HgCdAg4Si2Se2Te6 in Cm by DFT (LDA) (remark: doubtful: it includes the strain energy of another functional's geometry) → energy of mixing ΔE_mix (reference states: Ag2CdSiSeTe3 and Ag2HgSiSeTe3, both in space group P1) -0.701 meV per atom
MgYAu2 in P4/mmm, (110) surface, 7.2 Å film by DFT (LDA) (remark: doubtful: it includes the strain energy of another functional's geometry) → γ_surf 1.05 J m-2
Pd2PtTe6, (11-20) film, approximately 10 Å in thickness, {10-10}-oriented in the parent hexagonal frame, sulfur in place of the outermost tellurium by DFT-PBEsol → work function 5.52 eV
PdCu4Zn5, (110) film, about 8 Å thick, with Al for the outermost Zn by WC → calculated band gap 0.00 eV
TaInBaO5(010) surface in C2/c, 9.7 Å thick layer by DFT-PBEsol → electron affinity (EA) 4.30 eV
Bi2Sb2STe5 in P2/m by rev-vdW-DF2 → ΔHf -0.21 eV per atom
ZnCd5Te6(10-10) surface in P31m, 13.6 Å thick layer by HSEsol → electron affinity (EA) 3.71 eV
NiSi2P3(100) surface in Imm2, 5.2 Å thick layer by DFT-PBEsol → γ_surf 1.03 J m-2
PtTiO4 in I41md, P-for-O substitution (next to 2 Pt and 1 Ti), on 1 of 24 sublattice sites by DFT (LDA) (remark: doubtful: the moment doesn't fit the electron count, so bands are partly filled on this k-mesh) → net magnetic moment of the simulation cell (spin only) 0.777 μB, largest local spin magnetic moment μ_spin 0.343 μB
LiH3NI in P21, neutral H vacancy (site 2 of 3), 48-atom cell, from the pure elements by HSE06+D3(BJ) (remark: doubtful: it includes the strain energy of another functional's geometry) → formation enthalpy 2.70 eV
AlGaAsSb(11-20) surface in R3m, 8.4 Å thick layer by r²SCAN+D4 → electron affinity (EA) 4.02 eV
V2Ti2N in P4/mmm by DFT-PBEsol → atomic volume 12.9 A^3/atom
gallium monosulfide in C2/m, sheet, thickness 1 layer by r²SCAN+D3(BJ) (remark: doubtful) → hole conductivity effective mass (directional harmonic mean) 1.073 m_e
PdTeO3 in P21/m, sheet, 2L by HISS+SOC → ionization potential (IP) 6.19 eV
BiSr4Br5(010) surface in C2/m, 9.2 Å thick layer by HISS+SOC → electron affinity (EA) 2.54 eV
HfNiSi in R-3m by DFT-PBEsol (remark: without LO-TO splitting) → maximum zone-center phonon frequency (no LO-TO splitting) 364 cm-1